| compound | symmetry | case | functional | calculated band gap [eV] |
|---|---|---|---|---|
| SrCaMo2O8 | I-4 | superlattice period 1 + 1 | DD-r2SCANH | 6.16 |
| TiNiPt2Al2 | Amm2 | - | HSE | 0.00 |
| CdHgC2N4 | R-3m | superlattice period 1 + 1 | GGA-PBEsol | 1.38 |
| ZnSiSbAs | Pc | superlattice period 2 + 2 | HSE | 1.34 |
| Ni2Al3 | I4/mmm | - | GGA-PBEsol | 0.00 |
| Zn4S2SeTe | I-4 | - | HSE | 2.53 |
| BaFeCoP2 | I-4m2 | - | HSE | 0.00 |
| MgIrRuCoC | Pmmm | superlattice period 1 + 1 | HSE03 | 0.00 |